Calculated properties

According to PBEsol on r2SCAN geometries, Au migration by the vacancy mechanism in NbSi2 (space group P6222) (on Si's site, paired with a vacancy of Si) (remark: the same calculation in r2SCAN missed its lab check) has a Q at fixed vacancy concentration of 0.68 eV.
At the r2SCAN level, a vanadium-on-niobium substitution in niobium trialuminide (NbAl3) (space group I4/mmm) (remark: not checked against measurements) shows a solution energy of V relative to bulk V and bulk Nb of 0.71 eV.
At the r2SCAN level, Sc solute at the Σ5 (310)[001] STGB in bcc Mo (occupying Mo lattice sites, 1.27 solutes per nm²) shows a d_min(Sc-Mo) of 2.71 Å, a scandium solute charge by Bader partitioning of 1.39 e and a Δδ_n (normal expansion, relative to clean GB) of 0.04 Å.
According to LC-ωPBE-D3(BJ)/SMD//B3LYP-D4, the Si-O hydrolysis step in acidic wet etching of low-k OSG (modeled by the Si(CH3)2(OH)-OH cluster) with aqueous H3O⁺ (associative pathway, 3 additional explicit waters, etchant concentration 1 mol/L) (remark: this method missed its lab check; the change with temperature is unreliable; probably too high, as the hydronium must stay beside the bond) has a lg(k/s⁻¹) per bond from Eyring theory at 80 °C and c(etchant) = 1 mol/L of -0.6 and a lg(k/s⁻¹) per bond from Eyring theory at 160 °C and c(etchant) = 1 mol/L of 0.1.
According to DD-PBE0 on HSE06 geometries, a complex of a phosphorus-on-silicon substitution and a fluorine-on-oxygen substitution in zircon-type hafnium(IV) silicate (charge +1, spin 1/2, about Cs symmetry, nucleus: Hf with 7 O at 2.09 to 2.26 Å and 1 F at 2.22 Å, 3.52 Å from the atom with the most spin) (remark: this charge is never the stable one; the isotropic part lacks core polarization) has an isotropic component of the ¹⁷⁷Hf hyperfine tensor of 16.1 MHz and a ¹⁷⁷Hf anisotropic hyperfine parameter b (A∥ = a + 2b) of 1.62 MHz.
According to r2SCAN+rVV10, a Si atom (bonded to 2 Cl, and to O of the surface) of intact adsorbed SiCl2 on α-cristobalite SiO2(101) with 2.4 OSiMe3 and 2.4 OH per nm² (coverage 0.61 per nm²) (remark: one of several forms of this termination; at best metastable, as a reacted form is lower) has a distance from Si to its nearest bonded Cl neighbour of 2.13 Å, a longest Si–Cl bond length of 2.16 Å, a Si–O bond length to the surface of 2.03 Å and a height above the topmost non-hydrogen atom of the adsorbate-free surface of -1.9 Å.
At the CCSD(T)//ωB97X-D3(BJ) level, the gas-phase dissociative electron attachment e⁻ + GaMe2(nBu) → GaMe2 + nBu⁻ (remark: not checked against measurements) shows a 0 K thermochemical limit for the reaction of 3.13 eV.
At the r2SCAN+rVV10 level, a single Mg adatom on bare InP(110) (remark: the adatom is metastable, as it's lower once it enters or rearranges the surface) shows a d_min(adatom–P) at the lowest-energy adsorption site of 2.67 Å, an adatom z coordinate at its ground-state site, with the clean surface's topmost atom at z = 0 of 0.67 Å, a Bader charge at the lowest-energy site of 1.42 e and a magnitude of the Hirshfeld atomic spin population N↑ − N↓ of the adatom at the minimum-energy site of 0.00 μB.